First-principles data

According to r²SCAN, a neutral Ti vacancy in Ti2Ru3IrAl2 in P4/mmm (32-atom cell, from the pure elements) has an E_f of 5.30 eV. At the r2SCAN+rVV10 level, the (10-10) surface of Hf3Ir2RhAl3 in P-62m (18.6 Å film) shows a near-Fermi-level density of states (DOS, window half-width ≈ 0.2 eV) of 0.574 states/eV per atom.